Computed values

| formula | symmetry | theory | result |
|---|---|---|---|
| V$_3$WIr$_4$ | Cmmm | r²SCAN | states at Fermi level with spin-orbit coupling 0.75 per eV per atom; cohesive energy with spin-orbit coupling 6.37 eV/atom |
| Na$_6$AtBr$_5$ | C2/m | r2SCAN+rVV10 | energy above hull 16 meV/atom; density 3.78 g/cm³; formation energy with spin-orbit coupling -1.671 eV/atom |